First-principles data

monoclinic NiS6F2 (space group C2/m), O_F, 1 out of 8 / B3LYP / computed widest band gap in the vicinity of the Fermi level: 2.530 eV / computed E_gap (HOMO-LUMO): 2.530 eV / total spin magnetic moment of the cell: 1 μ_B / highest spin moment of any atom: 0.486 μ_B
GaSb (space group P42/mnm), (001) surface, 8.7 Å film / DFT (r2SCAN) / ionization energy: 5.04 eV [lab value: GaSb (F-43m): ionisation energy = 4.91 eV]
trigonal TaCrN (space group P31m), S_N (site 2 of 2), 1 out of 9 / hybrid DFT (HSE06) / substitution energy: 0.82 eV
tetragonal La2Au3AgAl4 (space group P-4m2), V_Au⁰ (5-fold site), 30-atom host supercell / r2SCAN+SOC / DOS within ~0.4 eV of EF: 0.530 states/eV per atom
tetragonal Mg2Y (space group I4_1/amd), Lu_Y, 1 out of 8 / vdW-DF2 (remark: doubtful: it includes the strain energy of another functional's geometry) / substitution energy: 0.13 eV
(001) orthorhombic TiPdSi surface (space group Pnma), 7.4 Å slab / MACE-MPA-0 (machine-learned potential) / surface formation energy: 2.02 J/m2
AcScTeO6 (space group P312), (11-20) surface, 5.4 Å film / hybrid DFT (HSE06) / computed direct gap Eg,dir: 4.088 eV
MgVO3 (space group Cmcm), (110) surface, 4.7 Å film / N12-SX / electron affinity χ: 2.20 eV
trigonal In2AlP3 (space group P3m1), Se_P (site 2 of 6), 16.7% Se doping / DFT (LDA) / computed E_gap (HOMO-LUMO): 0.000 eV
trigonal Ga3AlP3Sb (space group P3m1), Zn_Al (next to 3 P and 1 Sb), 1 out of 6 / DFT (r2SCAN) / unit cell dimension a: 3.946 Å / lattice constant c: 26.37 Å / mean distance between the dopant and its 4 nearest neighbours: 2.459 Å / ΔV/V (per-atom volumes): -0.457 %
(100) orthorhombic Ca3Mg2In3 surface (space group Immm), 11.7 Å slab / DFT (r2SCAN) / nearest-neighbor distance averaged over all atoms: 3.074 Å / film thickness (nucleus to nucleus): 10.46 Å / shortest interatomic contact: 2.909 Å
(100) tetragonal CePtSi surface (space group I4_1md), 4.1 Å slab / DFT (r2SCAN) / workfunction: 2.84 eV